DFT results

diamond (C), vacancy, charge -2, spin 1, about C3v symmetry, nucleus: C with 4 C at 1.54 to 1.55 Å, 2.45 Å from the atom with the most spin, mean of 6 alike
functional: DFT-HSE06
carbon-13 contact hyperfine coupling: 15.1 MHz
b(¹³C) (where A∥ = a + 2b): 1.88 MHz
spin-up minus spin-down electron count in the atom's Voronoi cell: 0.029 electrons
s contribution to the site's PAW-sphere spin magnetisation: 0.004 electrons
local p-channel spin population (PAW-sphere projection): 0.018 electrons

cassiterite (SnO2), Fe substituting for Sn, charge 0, spin 2, about D2h symmetry, nucleus: Sn with 6 O at 2.05 to 2.11 Å, 3.16 Å from the atom with the most spin, mean of 2 alike
functional: r2SCAN on HSE06 geometries
spin-up minus spin-down electron count in the atom's Voronoi cell: 0.007 electrons

dissociative electron ionisation of isolated ZnCl(OSiH3) (products: ZnCl, rearranged SiH3O⁺, 2 e⁻)
functional: PBE0-D3(BJ)//ωB97X-D3(BJ)
remark: not checked against measurements
thermodynamic threshold (T = 0 K): 10.46 eV

wurtzite AlN with Gd on 8.33% of the cation sites, stress-free, one quasi-random Al44Gd4N48 cell
functional: DFT-HSE06
remark: the same calculation in r2SCAN+rVV10 missed its lab check
electromechanical coupling factor kt²: 8.2 %

Si in place of Hf at the 180° domain wall on (100) in polar orthorhombic (Pca21) Hf0.5Zr0.5O2, with the tetragonal pattern reversed and the polar layers in register, cations ordered in planes that alternate along c, charge 0, defect at (0, 0, 0) of the non-polar parent's cell, one defect per 51 Å² of wall
functional: HSE06 on r2SCAN+rVV10 geometries
remark: not checked against measurements; the defect partly reverses its neighbours; the wall doesn't stay at some places; the wall slides freely from some places
defect binding energy at the domain wall, where positive values favor binding: 0.100 eV

anatase cell of 8 TiO2 units in which vanadium replaces 1 of the titanium atoms and nitrogen replaces 1 of the oxygen atoms, lowest-energy arrangement identified, zero stress, space group Cm (No. 8)
functional: r2SCAN+rVV10
remark: not checked against measurements
O contribution to the valence band maximum: 0.58
N contribution to the valence band maximum: 0.27
V contribution to the valence band maximum: 0.11
Ti contribution to the valence band maximum: 0.05
fraction of Ti character at the bottom of the conduction band: 0.75
fraction of V character at the bottom of the conduction band: 0.18

Ag (Fm-3m), Se_Ag at the (111) CTB, relative to the bulk site
functional: RPBE on rescaled r2SCAN geometries (VASP)
remark: not checked against measurements
E_site at d = 0.0 Å from the fault center (hexagonal layer): -0.016 eV
E_site at d = 2.4 Å from the fault center (cubic layer): -0.015 eV

bare copper(111), reaction HfCp(NMe2)3 → C11H22HfN3* + H* (by C-H scission; HfCp(NMe2)3 = (cyclopentadienyl)tris(dimethylamido)hafnium) at a full inhibitor layer of pyrrole (bound by pyrrole → C4H4N* + ½ H2; 4.0 per nm²), less one molecule per cell,, lateral cell area 1.48 nm², under 10 Pa of gas
functional: transition-state theory on rev-vdW-DF2//r2SCAN+rVV10
remark: not checked against measurements; a product has no bond to the surface, and might desorb; assumes that the H is carried off; with estimated vibrations
log10 of the site-normalized net reaction rate in s⁻¹ at 150 °C, with competing channels neglected: 1.5
log10 of the site-normalized net reaction rate in s⁻¹ at 250 °C, with competing channels neglected: 0.7
log10 of the site-normalized net reaction rate in s⁻¹ at 350 °C, with competing channels neglected: 0.2

low-density amorphous structure of InGaZnO4 at 4.75 grams per cubic centimetre, In atom (bonded to 5 O; 3.60 Å from the defect) at interstitial H (charge +1; as a hydroxyl; nearest metals In at 2.7 Å, In at 2.8 Å, Zn at 2.9 Å, In at 3.2 Å and In at 3.6 Å)
functional: DFT-r2SCAN
remark: such values missed their lab check, which had only other elements; a learned potential made the glass; includes a lasting rearrangement of the glass
indium-115 quadrupolar coupling C_Q: 263 MHz
asymmetry parameter η of the electric field gradient tensor: 0.69

clean Si(001)-2×1, strained by −1.5% in its plane, reaction In (second layer) + Si (top layer) → In (top layer) + Si (second layer) (direct exchange between the top two layers; the two bonded atoms swap places directly, with no adatom or vacancy to help), 2.29 nm² cell
functional: r2SCAN+rVV10
remark: not checked against measurements; its electronic state is in doubt; the surface rearranged as it relaxed
ΔE_rxn: -0.70 eV

a (001) superlattice of rutile TiO2 and SiO2, 1 and 3 cation planes in turn, stress-free, space group Cmmm, the ideal rutile cell's axes a ≤ b, single domain at 0 K and fixed strain
functional: r2SCAN+rVV10 with PBEsol's Born charges and ε∞
remark: this method missed its lab check; undoped rutile TiO2 comes out much too soft
isotropic average of the static dielectric tensor: 21.7
out-of-plane εs: 16.1
εs along a: 24.5
εb(0): 24.5
static dielectric constant along c: 16.1

δ-Ni2Si(100) slab in which one Ni atom 4.4 Å below the Ni-terminated surface is replaced by Hf, b < a < c setting
functional: r2SCAN+rVV10 on rescaled rev-vdW-DF2 geometries
remark: the same calculation in rev-vdW-DF2 missed its lab check on pure metals; the clean slab may be magnetic
incorporation energy of Hf in place of Ni with respect to crystalline Hf and ferromagnetic crystalline Ni: 0.67 eV